Relaxed structures from a DFT study of one V atom on free-standing monolayer 1H-WSe2 with a vacancy of one W and three of its Se neighbours (cut from the upper face)

They can include metastable forms and reference structures, such as a clean host or a free molecule. Learned potentials proposed many of the starting structures, and made any amorphous part.

A slab (Se51VW26, net moment 3 μB), relaxed in r2SCAN+rVV10:
78
Lattice="14.8463 8.5715 0 -14.8463 8.5715 0 0 0 17" pbc="T T F"
Se 0.052 1.852 6.681
Se -3.265 1.89 6.824
Se -1.653 4.758 6.831
Se 9.931 7.634 6.846
Se -1.442 16.22 6.843
Se -4.952 4.742 6.946
Se 1.678 4.732 6.857
Se 4.953 4.742 6.913
Se -3.302 7.617 6.923
Se 0.014 7.635 6.899
Se 3.318 7.623 6.924
Se 6.617 7.63 6.925
Se -11.59 10.398 6.918
Se -8.26 10.455 6.937
Se -4.938 10.472 6.934
Se -1.624 10.496 6.918
Se 1.667 10.502 6.935
Se 8.275 10.494 6.949
Se -6.592 13.324 6.905
Se -3.251 13.335 6.87
Se 0.075 13.42 6.944
Se -8.266 4.778 6.991
Se -9.99 7.612 6.976
Se -6.618 7.606 6.962
Se 4.963 10.5 6.963
Se 3.286 13.399 6.968
W -1.516 2.796 8.408
W 11.677 8.506 8.433
V -0.137 0.327 8.531
W 1.536 2.802 8.469
W 0.009 5.676 8.512
W -4.902 14.305 8.53
W -1.672 14.384 8.498
W -4.864 2.819 8.584
W 4.919 2.841 8.581
W -6.585 5.706 8.631
W -3.273 5.686 8.569
W 3.298 5.69 8.565
W 6.61 5.711 8.574
W -11.656 8.549 8.636
W -8.281 8.566 8.619
W -4.942 8.567 8.603
W -1.64 8.575 8.574
W 1.661 8.575 8.582
W 4.964 8.568 8.601
W 8.303 8.568 8.575
W -6.596 11.428 8.586
W 6.623 11.428 8.632
W -3.271 11.456 8.579
W 0.009 11.456 8.59
W 3.296 11.458 8.618
W -9.938 5.738 8.656
W 1.676 14.349 8.66
Se -3.013 1.754 10.148
Se 1.335 16.338 10.127
Se 3.168 1.913 10.22
Se -1.578 4.638 10.161
Se 1.594 4.668 10.181
Se 4.946 4.752 10.237
Se 8.29 4.787 10.219
Se -3.271 7.592 10.243
Se 0.006 7.572 10.212
Se 3.297 7.592 10.245
Se 6.645 7.613 10.243
Se 10.052 7.629 10.178
Se -4.928 10.497 10.248
Se -1.635 10.484 10.247
Se -3.259 13.423 10.214
Se -0.071 13.432 10.228
Se -4.886 4.719 10.26
Se -8.243 4.765 10.299
Se -6.598 7.626 10.279
Se -9.978 7.673 10.299
Se -8.267 10.489 10.256
Se 1.637 10.481 10.261
Se 4.956 10.469 10.277
Se 8.329 10.454 10.261
Se 3.25 13.35 10.319

A slab (Se51VW26, net moment 1 μB), relaxed in r2SCAN+rVV10:
78
Lattice="14.8463 8.5715 0 -14.8463 8.5715 0 0 0 17" pbc="T T F"
Se 0.08 1.783 6.709
Se -1.513 16.168 6.709
Se -1.639 4.717 6.833
Se 9.933 7.617 6.833
Se 11.589 10.442 6.817
Se -4.946 4.72 6.937
Se 1.686 4.705 6.858
Se 4.962 4.728 6.905
Se -3.294 7.586 6.915
Se 0.021 7.606 6.892
Se 3.323 7.604 6.918
Se 6.621 7.616 6.915
Se -11.573 10.392 6.909
Se -8.249 10.441 6.927
Se -4.932 10.448 6.918
Se -1.623 10.467 6.905
Se 1.671 10.479 6.927
Se 8.277 10.48 6.937
Se -6.585 13.307 6.892
Se -3.24 13.316 6.858
Se 0.051 13.383 6.909
Se -9.978 7.602 6.965
Se -6.61 7.586 6.952
Se 4.962 10.488 6.952
Se 6.578 13.335 6.982
Se 3.265 13.396 6.965
W -1.502 2.746 8.407
W 11.709 8.484 8.407
V 14.618 8.693 8.403
W 1.56 2.787 8.479
W 0.016 5.65 8.511
W -4.894 14.289 8.511
W -1.642 14.384 8.479
W -6.581 5.686 8.621
W -3.264 5.655 8.562
W 3.306 5.672 8.562
W 6.619 5.696 8.563
W -4.934 8.546 8.592
W -1.632 8.547 8.563
W -11.632 8.554 8.63
W -8.273 8.55 8.607
W 1.664 8.552 8.575
W 4.969 8.556 8.592
W 8.308 8.555 8.562
W -9.911 11.402 8.574
W -6.583 11.411 8.575
W -3.268 11.429 8.562
W 0.008 11.438 8.574
W 3.296 11.446 8.607
W 6.623 11.413 8.621
W 9.984 11.369 8.575
W 4.903 14.302 8.642
W 1.614 14.353 8.63
Se 11.841 10.297 10.142
Se 1.319 16.372 10.061
Se 3.192 1.909 10.218
Se -1.571 4.598 10.154
Se 1.605 4.657 10.183
Se 4.961 4.739 10.231
Se -3.264 7.566 10.233
Se 0.011 7.55 10.207
Se 3.305 7.578 10.238
Se 6.653 7.6 10.233
Se 10.07 7.618 10.154
Se -8.252 10.474 10.247
Se -4.919 10.476 10.238
Se -1.632 10.462 10.231
Se 1.641 10.466 10.247
Se -6.542 13.343 10.207
Se -3.24 13.409 10.183
Se -0.065 13.409 10.218
Se -4.883 4.696 10.251
Se -6.591 7.606 10.268
Se -9.968 7.659 10.291
Se 8.33 10.437 10.251
Se 4.955 10.461 10.268
Se 6.598 13.324 10.285
Se 3.22 13.36 10.291

A slab (Se51VW26, net moment 3 μB), relaxed in r2SCAN+rVV10:
78
Lattice="14.8463 8.5715 0 -14.8463 8.5715 0 0 0 17" pbc="T T F"
V -1.504 0.872 6.026
Se -3.235 1.868 7.525
Se -1.651 4.845 7.46
Se 1.688 4.818 7.493
Se 9.825 7.579 7.46
Se -3.33 13.271 7.492
Se -4.95 4.749 7.605
Se 4.934 4.739 7.581
Se -9.949 7.588 7.615
Se -6.615 7.595 7.618
Se -3.313 7.627 7.59
Se 6.584 7.627 7.59
Se 0.014 7.678 7.563
Se 3.315 7.651 7.587
Se -11.567 10.39 7.584
Se -8.272 10.439 7.593
Se -4.968 10.446 7.587
Se -1.637 10.5 7.581
Se 1.67 10.515 7.593
Se 4.962 10.503 7.618
Se 8.259 10.484 7.605
Se -6.643 13.291 7.563
Se 0.065 13.393 7.583
Se 3.301 13.393 7.615
Se -8.259 4.768 7.654
Se 0.069 1.693 7.798
Se -1.436 16.233 7.791
W -1.498 3.02 9.092
W 1.629 2.976 9.137
W 11.482 8.359 9.092
W -1.763 14.244 9.135
W -4.889 2.823 9.229
W -3.264 5.697 9.238
W 0.01 5.728 9.181
W 3.285 5.727 9.236
W 6.581 5.707 9.237
W 8.281 8.549 9.238
W -1.651 8.59 9.237
W 1.663 8.603 9.248
W -9.922 11.406 9.246
W -6.62 11.4 9.247
W -3.317 11.434 9.236
W 0.008 11.46 9.245
W -4.956 14.27 9.18
W -9.927 5.731 9.312
W -6.577 5.701 9.292
W -11.568 8.521 9.307
W -8.27 8.55 9.276
W -4.958 8.56 9.267
W 4.954 8.585 9.267
W 6.621 11.417 9.292
W 3.306 11.458 9.276
W 1.683 14.328 9.306
Se -13.676 7.894 10.302
Se -2.995 1.729 10.716
Se 3.153 1.937 10.876
Se -4.883 4.7 10.916
Se -1.568 4.735 10.894
Se 1.6 4.765 10.885
Se 4.931 4.75 10.902
Se -6.598 7.611 10.948
Se -3.282 7.604 10.909
Se 0.005 7.62 10.879
Se 3.295 7.622 10.918
Se 6.62 7.612 10.909
Se 9.962 7.562 10.893
Se -8.279 10.474 10.924
Se -4.953 10.479 10.918
Se -1.648 10.498 10.902
Se 1.637 10.504 10.924
Se 4.956 10.48 10.948
Se 8.334 10.45 10.916
Se -6.598 13.329 10.879
Se -3.327 13.375 10.884
Se -0.101 13.443 10.874
Se -8.238 4.756 10.959
Se -9.947 7.657 10.974
Se 3.242 13.357 10.973

A slab (Se51VW26, net moment 3 μB), relaxed in r2SCAN+rVV10:
78
Lattice="14.8463 8.5715 0 -14.8463 8.5715 0 0 0 17" pbc="T T F"
Se 0.061 1.803 6.709
Se -1.531 16.188 6.709
Se -3.276 1.891 6.817
Se -1.657 4.737 6.832
Se 9.915 7.638 6.832
Se -4.964 4.74 6.937
Se 1.668 4.725 6.857
Se 4.944 4.749 6.905
Se -3.312 7.606 6.915
Se 0.003 7.626 6.892
Se 3.305 7.624 6.918
Se 6.602 7.636 6.915
Se -11.591 10.412 6.909
Se -8.267 10.461 6.927
Se -4.95 10.468 6.918
Se -1.641 10.487 6.905
Se 1.653 10.5 6.927
Se 8.259 10.5 6.937
Se -6.603 13.327 6.892
Se -3.258 13.336 6.858
Se 0.033 13.403 6.909
Se -8.287 4.784 6.982
Se -9.995 7.623 6.965
Se -6.629 7.607 6.952
Se 4.944 10.508 6.952
Se 3.247 13.416 6.965
V -0.245 0.142 8.403
W -1.52 2.766 8.407
W 11.69 8.504 8.407
W 1.541 2.807 8.479
W -0.002 5.67 8.511
W 9.934 5.738 8.511
W -1.66 14.404 8.479
W -4.881 2.817 8.575
W 4.917 2.85 8.574
W -6.599 5.706 8.621
W -3.282 5.676 8.561
W 3.288 5.692 8.562
W 6.601 5.716 8.563
W -9.961 5.751 8.642
W -11.649 8.574 8.63
W -8.291 8.571 8.607
W -4.952 8.566 8.592
W -1.65 8.568 8.563
W 1.645 8.572 8.575
W 4.951 8.577 8.592
W 8.289 8.576 8.561
W -6.602 11.431 8.575
W -3.286 11.449 8.562
W 6.605 11.433 8.621
W -0.01 11.459 8.574
W 3.278 11.466 8.607
W 1.596 14.373 8.63
Se -3.024 1.745 10.142
Se -13.545 7.82 10.06
Se 3.174 1.929 10.217
Se -1.589 4.618 10.154
Se 1.587 4.678 10.183
Se 4.942 4.759 10.231
Se 8.286 4.792 10.207
Se -3.282 7.586 10.232
Se -0.007 7.57 10.207
Se 3.287 7.598 10.237
Se 6.635 7.62 10.232
Se 10.052 7.638 10.154
Se -8.27 10.495 10.246
Se -4.937 10.497 10.237
Se -1.651 10.482 10.231
Se 1.622 10.486 10.246
Se -3.258 13.429 10.183
Se -0.084 13.429 10.218
Se -4.901 4.716 10.251
Se -8.267 4.773 10.286
Se -6.609 7.627 10.268
Se -9.986 7.679 10.291
Se 4.937 10.481 10.268
Se 8.311 10.457 10.251
Se 3.202 13.38 10.291

A slab (Se51VW26, net moment 3 μB), relaxed in r2SCAN+rVV10:
78
Lattice="14.8463 8.5715 0 -14.8463 8.5715 0 0 0 17" pbc="T T F"
Se -1.654 4.857 6.709
Se 9.812 7.575 6.709
Se 0.032 1.794 6.803
Se -3.269 1.887 6.796
Se 1.668 4.753 6.813
Se -3.283 13.322 6.813
Se -1.538 16.218 6.803
Se -4.951 4.72 6.912
Se 4.924 4.726 6.872
Se -9.939 7.589 6.919
Se -6.608 7.591 6.927
Se -3.314 7.641 6.876
Se 3.302 7.627 6.883
Se 6.572 7.62 6.876
Se 0.013 7.672 6.852
Se -11.606 10.367 6.884
Se -8.279 10.44 6.901
Se -4.954 10.469 6.883
Se -1.631 10.515 6.872
Se 1.666 10.521 6.901
Se 4.968 10.498 6.927
Se 8.283 10.499 6.912
Se -6.638 13.296 6.852
Se 0.065 13.439 6.883
Se 3.305 13.384 6.919
Se -8.257 4.767 6.971
W -1.519 2.978 8.344
W 11.508 8.398 8.344
W 1.55 2.864 8.439
W -1.706 14.368 8.439
W -4.833 2.79 8.535
W 4.901 2.832 8.547
W -3.266 5.702 8.511
W -0.008 5.712 8.461
W 3.278 5.694 8.529
W 6.578 5.701 8.525
W 9.895 5.722 8.461
W 8.275 8.548 8.511
W -1.648 8.596 8.525
W 1.656 8.593 8.542
W -6.614 11.412 8.542
W -3.293 11.456 8.529
W -0.002 11.482 8.547
W -9.935 5.736 8.625
W -6.57 5.695 8.604
W -11.543 8.531 8.614
W -8.27 8.548 8.581
W -4.949 8.577 8.563
W 4.944 8.568 8.563
W 6.629 11.413 8.604
W 3.308 11.459 8.581
W 1.687 14.302 8.614
V -0.863 0.498 8.715
Se -13.667 7.89 9.635
Se -2.796 1.614 10.077
Se -1.591 4.714 10.142
Se 9.968 7.592 10.142
Se 3.14 1.925 10.184
Se -4.855 4.692 10.213
Se 1.568 4.712 10.156
Se 4.926 4.746 10.2
Se 8.26 4.772 10.166
Se -6.582 7.619 10.247
Se -3.276 7.605 10.194
Se -0.003 7.604 10.166
Se 3.281 7.597 10.209
Se 6.622 7.605 10.194
Se 8.355 10.43 10.213
Se -8.279 10.483 10.217
Se -4.939 10.502 10.209
Se -1.648 10.503 10.199
Se 1.628 10.5 10.217
Se 4.957 10.462 10.247
Se -3.297 13.428 10.156
Se -0.097 13.461 10.184
Se -8.235 4.754 10.268
Se -9.936 7.658 10.291
Se 3.247 13.347 10.291

A slab (Se51VW26, net moment 3 μB), relaxed in r2SCAN+rVV10:
78
Lattice="14.8463 8.5715 0 -14.8463 8.5715 0 0 0 17" pbc="T T F"
Se -0.001 1.854 6.69
Se -13.248 7.651 6.675
Se 13.245 7.651 6.674
Se 3.266 1.884 6.903
Se -1.656 4.745 6.919
Se 1.653 4.745 6.92
Se -9.913 7.638 6.922
Se 9.91 7.638 6.921
Se 11.578 10.456 6.901
Se -3.284 13.333 6.916
Se 3.282 13.334 6.916
Se -0.002 13.37 6.887
Se -4.935 4.741 7.003
Se 4.931 4.741 7.003
Se -6.595 7.612 7.01
Se -3.299 7.623 7.012
Se -0.002 7.643 6.991
Se 3.296 7.623 7.012
Se 6.592 7.611 7.01
Se -8.282 10.473 7.001
Se -4.958 10.48 7.012
Se -1.633 10.498 7.003
Se 1.631 10.498 7.004
Se 4.954 10.48 7.012
Se 8.28 10.474 7.001
Se -6.619 13.318 6.987
Se 6.616 13.318 6.987
V -0.002 17.137 8.236
W -1.504 2.764 8.477
W 1.5 2.763 8.479
W -11.72 8.484 8.48
W 11.718 8.483 8.478
W -1.641 14.471 8.462
W 1.639 14.47 8.462
W -4.882 2.82 8.647
W 4.881 2.821 8.647
W -9.929 5.736 8.59
W -3.274 5.681 8.646
W -0.001 5.678 8.594
W 3.271 5.682 8.646
W 9.926 5.736 8.59
W -8.282 8.565 8.645
W 8.28 8.566 8.644
W -3.282 11.462 8.644
W -0.001 11.52 8.642
W 3.279 11.463 8.644
W -6.594 5.696 8.667
W 6.591 5.695 8.667
W -4.952 8.575 8.679
W -1.645 8.587 8.669
W 1.642 8.586 8.668
W 4.949 8.575 8.679
W -6.627 11.423 8.668
W 6.624 11.423 8.668
Se 3.015 1.74 10.202
Se -1.579 4.612 10.235
Se 1.576 4.613 10.235
Se -10.063 7.636 10.229
Se 10.061 7.636 10.228
Se 11.83 10.31 10.2
Se -3.203 13.471 10.223
Se 3.201 13.471 10.223
Se -0.001 13.681 10.19
Se -4.906 4.721 10.321
Se 4.903 4.721 10.321
Se -6.627 7.612 10.326
Se -3.284 7.594 10.326
Se -0.002 7.578 10.304
Se 3.282 7.595 10.326
Se 6.625 7.612 10.326
Se -8.313 10.458 10.323
Se -4.939 10.508 10.325
Se -1.63 10.538 10.318
Se 1.628 10.538 10.318
Se 4.936 10.508 10.325
Se 8.311 10.458 10.323
Se -6.558 13.353 10.302
Se 6.556 13.352 10.302
